DFT results

* La2(CN2)NBr in Cmmm, orthorhombic: r2SCAN meta-GGA mean La Bader volume 20.5 Å^3, mean C Bader volume 6.7 Å^3, mean N Bader volume 16.8 Å^3, mean Br Bader volume 33.6 Å^3